Simulation summary

CoSi (space group P213), free-standing 0.76 nm thick (111) film, 12 atomic layers, unlike faces with the top one Co-terminated and cut 0.71 Å above the next Si layer, with 3 F atoms/nm² adsorbed in an ordered layer on the top face, 300 K, current along [10-1] by RPBE on rescaled r2SCAN geometries (remark: not checked against measurements; functionals differ widely on its moments) → ballistic electrical conductance per unit transverse length 2.62 G₀/nm, ballistic conductance per unit area 0.263 ×10¹⁵ S/m², Sharvin conductance per unit area relative to the bulk value 3.48, (σ/τ)/(σ/τ)_bulk at equal constant τ 2.76, majority-spin fraction of the ballistic conductance 52 %, ballistic conductance relative to the clean film along the same crystal direction 0.981
HfO2(001) (monoclinic, clean surface), surface O atom (bonded to 2 Hf, and to Al of the adsorbate; level with the adsorbate-free surface's top heavy atom) beside intact adsorbed AlEt3, coverage 0.95 per nm² by r2SCAN+rVV10 (remark: the surface is metastable, as it has a lower form; at best metastable, as a reacted form is lower) → shortest O-Hf bond distance 2.04 Å, distance from O to its farthest bonded Hf neighbor 2.18 Å, surface–adsorbate O–Al bond length 1.79 Å
amorphous Ga-Zn-O with Ga:Zn = 1:5, O atom (bonded to 2 Ga and 1 Zn; 3.59 Å from the defect) at interstitial H (charge +1; as a hydroxyl; nearest metals Ga at 2.4 Å, Zn at 2.4 Å, Zn at 2.5 Å, Ga at 2.6 Å and Zn at 2.7 Å) by r2SCAN (remark: not checked against measurements; a learned potential made the glass; without the cell's charged background, about 0.2 eV higher per unit of positive charge; with the core hole its sign may differ) → initial-state contribution to the O 1s binding energy shift from the average over O atoms in the defect-free film 0.13 eV, initial-state O 1s core-level shift (CLS) from the same atom's binding energy in the pristine structure 0.03 eV
zinc blende indium phosphide (space group No. 216), pair made of S substituting for P and O substituting for P (S_P–O_P), charge +1, spin 1/2, about Cs symmetry, nucleus: S with 4 In at 2.63 to 2.72 Å, part of the defect, 2.72 Å from the atom with the most spin by HSE06 (remark: this charge is never the stable one; the isotropic part lacks core polarization) → smallest-magnitude principal component of A(³³S) 16.5 MHz, ³³S principal hyperfine coupling constant of intermediate magnitude 16.7 MHz, ³³S A-tensor eigenvalue with the largest absolute value 22.5 MHz
a-Al2O3-coated a-In3GaZn2O8, O atom (bonded to 2 Al at 1.76 to 1.84 Å and 1 Ga at 1.80 Å; 2.8 Å from the defect's centre; 0.2 Å into the amorphous Al2O3 from the interface) at an O vacancy with added F (charge +1; 1.2 Å into the amorphous In3GaZn2O8 from the interface) in a stack by r2SCAN ΔSCF on HSE06 geometries (remark: atoms' shifts narrowly missed their lab check; one small model of the interface) → O 1s XPS peak shift toward higher binding energy from the average position inside the amorphous Al2O3 before the defect is introduced 0.27 eV
bare rutile SnO2(110), ordered monolayer of the amine C4H11N (R-NH2 → RNH2*, R = butyl), 3.11 molecules per nm², 2 per cell by optB88-vdW on rev-vdW-DF2 geometries (remark: not checked against measurements; sensitive to the slab's thickness) → average reaction energy per adsorbate (uncoated surface and gas as reference, negative = favourable) -2.23 eV
monoclinic gallium oxide, pair made of Si substituting for Ga and Li substituting for Ga (Si_Ga–Li_Ga), charge 0, spin 1/2, on the Ga site with 4 O at a mean 1.84 Å and the Ga site with 4 O at a mean 1.84 Å, about C1 symmetry, nucleus: Ga with 4 O at 1.81 to 1.89 Å, 1.89 Å from the atom with the most spin by DD-PBE0 on HSE06 geometries (remark: the isotropic part lacks core polarization) → ⁶⁹Ga isotropic hyperfine coupling -82.8 MHz, dipolar hyperfine coupling T(⁶⁹Ga) (A∥ = A_iso + 2T) 1.42 MHz
amorphous SiBCN with 8% H (modelled as Si28B24N54C8H10), reaction B-N + CH3OH → B-OCH3 + H-N of one molecule with one B-N bond, mean over 3 typical bonds by r2SCAN on r2SCAN+rVV10 geometries (remark: the same calculation in r2SCAN+rVV10 missed its lab check on reaction energies; the glass is a bond-switching model; this glass's gap and easiest reactions may be those of defects; many such bonds gave no path; at some sites the attacked bond doesn't fully break) → energy change on reaction, starting from the free gas and the gas-free glass (negative when favoured) 0.40 eV
diamond-cubic germanium, pair made of an interstitial O atom and a substitutional Si dopant (O_i–Si_Ge), in its lowest form at each charge by HSE06 → lowest eigenvalue of the elastic dipole tensor in charge state 0 (positive for lattice expansion) 0.7 eV, second-largest principal component of the elastic dipole tensor for charge state 0 (positive if the defect expands the lattice) 1.0 eV, elastic dipole tensor, max. principal value (q = 0, > 0 for expansion) 13.4 eV
entrance complex for the MoCl3 + GeH3Cl abstraction channel of the gas-phase MoCl4 + GeH3 reaction, quartet by PBE0-D3(BJ)//ωB97X-D3(BJ) (remark: not checked against measurements) → relative enthalpy at 298 K (vs. separated reactants) -52.4 kJ/mol
amorphous 5:1:3 indium-gallium-zinc oxide, O atom (bonded to 3 In at 2.05 to 2.21 Å), defect-free, quenched sample 6 by LAK on r2SCAN geometries (remark: such values missed their lab check; a learned potential made the glass) → ¹⁷O quadrupole coupling constant (C_Q) 5.42 MHz
surface reaction Si2H6(ads) → 2 SiH3(ads) on Mo(321) with (CH3)3CN preadsorbed at a coverage of 3.0 nm⁻², 1.67 nm² cell by harmonic transition-state theory on RPBE//rev-vdW-DF2 (remark: the layer has a lower arrangement that the search missed; the layer rearranges into a higher form than its reference, and a lower one may exist; the search may have missed a lower arrangement of the layer; the path may rise further; only an estimate, as no saddle converged; may be too fast, as any rise to the separated fragments isn't counted; further bonds break past the saddle) → base-10 logarithm of the per-site reverse rate constant in s⁻¹ at 300 °C and unit coverages -20.0
amorphous 3:1:1 indium-gallium-zinc oxide, O atom (bonded to 3 In and 1 Zn at 2.00 to 2.28 Å), defect-free, quenched sample 5 by r2SCAN with semicore states (remark: such values missed their lab check; a learned potential made the glass) → ¹⁷O quadrupole coupling constant (C_Q) -1.42 MHz
aqueous Sn–N bond cleavage by H2O in SnF3-NHSn(OH)3 (oxidized Sn nitride surface cluster), 3 further explicit waters, in pure water, hydrolysis by ωB97M-V/SMD//B3LYP-D4 (remark: this method missed its lab check; includes the metal's uptake of water; the metal may hold too few waters; forms with a further bridge, which can be much lower, were left out) → G(reactant complex) − G(separated reactants) at 25 °C -180.7 kJ/mol, transition-state Gibbs energy with respect to the separated reactants (Sn–N scission, 25 °C) -96.6 kJ/mol, Gibbs free energy change from the separated reactants to the product complex at 25 °C -179.5 kJ/mol
tantalum nitride (TaN) (space group No. 189), interstitial I atom (I_i), another low site, I takes a site of N and pushes that atom out, I next to 5 Ta and 5 N, host Ta/N displaced off the lattice sites, 0.41 Å from the nearest ideal N site by r2SCAN → I vibrational energy ħω (lowest of three modes, frozen host lattice) 28 meV, I vibrational energy ħω (middle of three modes, frozen host lattice) 30 meV, highest I vibrational frequency ħω in the rigid-lattice approximation 37 meV
densified glassy SiO2, reaction Si-O + NH3 → Si-NH2 + H-O of one molecule with one Si-O bond, at one 1.62 Å bond picked as typical, with the attacked Si bonded to 4 O, and the leaving O to 2 Si at an angle of 137° to the bond, before the molecule comes by r2SCAN+rVV10 (remark: the glass is a bond-switching model) → partial charge of the attacked silicon from Bader analysis 3.27 e, Bader charge on the leaving O atom -1.63 e